rMS-RPBEl gives TaRuIrAl (Pmmm) a volume of 14.8 Å³/atom.